Computed values

La4O4SeS2 (#38) by r2SCAN+rVV10 -> energy separation to the next conduction band at the CBM 0.77 eV, smallest separation ΔE_min to the next band for near-edge hole states 0.10 eV, smallest principal effective mass of holes 0.64 m₀, m_h* along the heaviest direction 3.47 m₀, depth of the highest opposite-spin valence state below the valence band maximum 0.00 eV, energy separation between the highest and second-highest valence bands at the VBM k-point 0.20 eV
ZnBeS2 (#33) by r2SCAN meta-GGA -> energy separation to the next conduction band at the CBM 0.34 eV, smallest separation ΔE_min to the next band for near-edge hole states 0.00 eV, smallest principal effective mass of holes 0.88 m₀, m_h* along the heaviest direction 1.55 m₀, depth of the highest opposite-spin valence state below the valence band maximum 0.00 eV, energy separation between the highest and second-highest valence bands at the VBM k-point 0.01 eV